DFT results

At the a learned potential, on a structure that the potential relaxed and DFT didn't level, Sr5Ir6Zn6 (space group I4/mmm) shows a volume after relaxation with a machine-learning interatomic potential instead of DFT of 21.71 Å3/atom, an energy of formation ΔE_f from a machine-learned interatomic potential at the geometry optimized with that potential rather than DFT of -0.176 eV/atom and a MLIP energy above competing phases (MLIP-relaxed structure, no DFT relaxation) of 106 meV atom⁻¹. At the a learned potential, on a structure that the potential relaxed and DFT didn't level, Nb3MoCN3 (space group P-6m2) shows a volume after relaxation with a machine-learning interatomic potential instead of DFT of 10.62 Å3/atom, an energy of formation ΔE_f from a machine-learned interatomic potential at the geometry optimized with that potential rather than DFT of -0.896 eV/atom and a MLIP energy above competing phases (MLIP-relaxed structure, no DFT relaxation) of 103 meV atom⁻¹. According to a learned potential, on a structure that the potential relaxed and DFT didn't, V2OF8 (space group Pc) has a volume after relaxation with a machine-learning interatomic potential instead of DFT of 13.50 Å3/atom, an energy of formation ΔE_f from a machine-learned interatomic potential at the geometry optimized with that potential rather than DFT of -2.621 eV/atom and a MLIP energy above competing phases (MLIP-relaxed structure, no DFT relaxation) of 23 meV atom⁻¹. At the a learned potential, on a structure that the potential relaxed and DFT didn't level, TiFeB6 (space group Pmmn) shows a volume after relaxation with a machine-learning interatomic potential instead of DFT of 7.73 Å3/atom, an energy of formation ΔE_f from a machine-learned interatomic potential at the geometry optimized with that potential rather than DFT of -0.388 eV/atom and a MLIP energy above competing phases (MLIP-relaxed structure, no DFT relaxation) of 79 meV atom⁻¹. At the a learned potential, on a structure that the potential relaxed and DFT didn't level, Re4OsB2C2 (space group P6_3/mmc) shows a volume after relaxation with a machine-learning interatomic potential instead of DFT of 10.61 Å3/atom, an energy of formation ΔE_f from a machine-learned interatomic potential at the geometry optimized with that potential rather than DFT of -0.091 eV/atom and a MLIP energy above competing phases (MLIP-relaxed structure, no DFT relaxation) of 80 meV atom⁻¹. At the a learned potential, on a structure that the potential relaxed and DFT didn't level, CaLa3Cu3IO12 (space group R-3c) shows a volume after relaxation with a machine-learning interatomic potential instead of DFT of 12.24 Å3/atom, an energy of formation ΔE_f from a machine-learned interatomic potential at the geometry optimized with that potential rather than DFT of -2.083 eV/atom and a MLIP energy above competing phases (MLIP-relaxed structure, no DFT relaxation) of 99 meV atom⁻¹. At the a learned potential, on a structure that the potential relaxed and DFT didn't level, Y2Rh2In (space group Cmmm) shows a volume after relaxation with a machine-learning interatomic potential instead of DFT of 21.62 Å3/atom, an energy of formation ΔE_f from a machine-learned interatomic potential at the geometry optimized with that potential rather than DFT of -0.762 eV/atom and a MLIP energy above competing phases (MLIP-relaxed structure, no DFT relaxation) of 88 meV atom⁻¹. At the a learned potential, on a structure that the potential relaxed and DFT didn't level, AuTiMo2N4 (space group R-3m) shows a volume after relaxation with a machine-learning interatomic potential instead of DFT of 10.66 Å3/atom, an energy of formation ΔE_f from a machine-learned interatomic potential at the geometry optimized with that potential rather than DFT of -0.534 eV/atom and a MLIP energy above competing phases (MLIP-relaxed structure, no DFT relaxation) of 185 meV atom⁻¹. According to a learned potential, on a structure that the potential relaxed and DFT didn't, Hf2Te3 (space group R3m) has a volume after relaxation with a machine-learning interatomic potential instead of DFT of 26.81 Å3/atom, an energy of formation ΔE_f from a machine-learned interatomic potential at the geometry optimized with that potential rather than DFT of -0.860 eV/atom and a MLIP energy above competing phases (MLIP-relaxed structure, no DFT relaxation) of 99 meV atom⁻¹. At the a learned potential, on a structure that the potential relaxed and DFT didn't level, Zn3Zr4N8 (space group P3m1) shows a volume after relaxation with a machine-learning interatomic potential instead of DFT of 13.10 Å3/atom, an energy of formation ΔE_f from a machine-learned interatomic potential at the geometry optimized with that potential rather than DFT of -0.793 eV/atom and a MLIP energy above competing phases (MLIP-relaxed structure, no DFT relaxation) of 321 meV atom⁻¹. At the a learned potential, on a structure that the potential relaxed and DFT didn't level, LaSc2HfN4 (space group R-3m) shows a volume after relaxation with a machine-learning interatomic potential instead of DFT of 12.81 Å3/atom, an energy of formation ΔE_f from a machine-learned interatomic potential at the geometry optimized with that potential rather than DFT of -1.853 eV/atom and a MLIP energy above competing phases (MLIP-relaxed structure, no DFT relaxation) of 95 meV atom⁻¹. At the a learned potential, on a structure that the potential relaxed and DFT didn't level, Ta3WNi2 (space group Fmm2) shows a volume after relaxation with a machine-learning interatomic potential instead of DFT of 15.05 Å3/atom, an energy of formation ΔE_f from a machine-learned interatomic potential at the geometry optimized with that potential rather than DFT of -0.139 eV/atom and a MLIP energy above competing phases (MLIP-relaxed structure, no DFT relaxation) of 73 meV atom⁻¹. At the a learned potential, on a structure that the potential relaxed and DFT didn't level, Zr3Ta6PbSnC7 (space group R3m) shows a volume after relaxation with a machine-learning interatomic potential instead of DFT of 13.88 Å3/atom, an energy of formation ΔE_f from a machine-learned interatomic potential at the geometry optimized with that potential rather than DFT of -0.742 eV/atom and a MLIP energy above competing phases (MLIP-relaxed structure, no DFT relaxation) of 51 meV atom⁻¹. At the a learned potential, on a structure that the potential relaxed and DFT didn't level, Ta4Hg2GaC2 (space group P6_3/mmc) shows a volume after relaxation with a machine-learning interatomic potential instead of DFT of 15.27 Å3/atom, an energy of formation ΔE_f from a machine-learned interatomic potential at the geometry optimized with that potential rather than DFT of -0.482 eV/atom and a MLIP energy above competing phases (MLIP-relaxed structure, no DFT relaxation) of 35 meV atom⁻¹. According to a learned potential, on a structure that the potential relaxed and DFT didn't, Ta5W4S2 (space group I4/mmm) has a volume after relaxation with a machine-learning interatomic potential instead of DFT of 16.55 Å3/atom, an energy of formation ΔE_f from a machine-learned interatomic potential at the geometry optimized with that potential rather than DFT of -0.370 eV/atom and a MLIP energy above competing phases (MLIP-relaxed structure, no DFT relaxation) of 94 meV atom⁻¹. According to a learned potential, on a structure that the potential relaxed and DFT didn't, Ta2Ru (space group P4/mmm) has a volume after relaxation with a machine-learning interatomic potential instead of DFT of 16.37 Å3/atom, an energy of formation ΔE_f from a machine-learned interatomic potential at the geometry optimized with that potential rather than DFT of -0.305 eV/atom and a MLIP energy above competing phases (MLIP-relaxed structure, no DFT relaxation) of 26 meV atom⁻¹.